DFT results

1. Cd4ZnHgSe6 in P1: Stillinger-Weber (force field) bulk modulus 56 GPa
2. CsCN in Pmmn: DFT (r2SCAN) bulk modulus 12 GPa
3. Cd2Pb3SnS6 in P3m1: DFT-PBEsol bulk modulus 67 GPa
4. La4ScGa3O12 in P-1: DFT (r2SCAN) bulk modulus 175 GPa
5. W5V3 in Cmmm: MACE-MPA-0 (machine-learned potential) bulk modulus 314 GPa
6. nickel (Ni): EAM (force field) bulk modulus 180 GPa; vs observed: bulk modulus 190 GPa (adiabatic)
7. SrCoIn in Pnma, on the lattice of SrIrIn: DFT-PBEsol bulk modulus 46 GPa
8. Ta5Sn in Cmmm: PET-MAD-S 1.6 (machine-learned potential) bulk modulus 161 GPa
9. CaNiCoC2 in I-4m2: PET-OMat-S (machine-learned potential) bulk modulus 117 GPa
10. Au2Bi3 in P63/mmc: PET-OMat-S (machine-learned potential) bulk modulus 72 GPa
11. Cd3Zn5S6Te2 in P3m1: SevenNet-0+D3(BJ) (machine-learned potential) bulk modulus 62 GPa
12. In4Ga2Sb3As3 in P-4m2: PET-MAD-S 1.6 (machine-learned potential) bulk modulus 51 GPa
13. AuCoS2 in C2/c: MACE-MPA-0 (machine-learned potential) bulk modulus 90 GPa
14. CdZrCu4 in F-43m: PET-OMAD-S (machine-learned potential) bulk modulus 129 GPa
15. Au2CuSn4 in R-3m: DFT (r2SCAN) bulk modulus 81 GPa
16. Zr6MnNi in I4/mmm: MACE-MPA-0 (machine-learned potential) bulk modulus 102 GPa